DFT results

Calculations on the band of the antisymmetric deformation of SiH3 bonded to Ge (2 modes per cell) at the reacting site after the step SiH3CH3(g) → SiH3* + CH3* (at the two atoms of one dimer (bare Ge and bare Ge)) on Si(001)-(2×1) surface terminated with hydrogen except at the reaction site (2.4 nm² cell) with r²SCAN+rVV10 (remark: not checked against measurements; this method's intensities are noisy on Si and Ge, and weak ones by twofold or more; the product may have lower forms) yield an out-of-plane IR intensity per cell of 1.3 km/mol.

With PW6B95-D3(BJ)//ωB97X-D3(BJ), we obtain for the protolytic elimination of CH<sub>4</sub> from Al(CH<sub>3</sub>)<sub>2</sub>Cl + CH<sub>3</sub>OH to form Al(CH<sub>3</sub>O)(CH<sub>3</sub>)Cl in the gas phase a H(products) − H(reactants) at 298 K of -141.8 kJ mol⁻¹.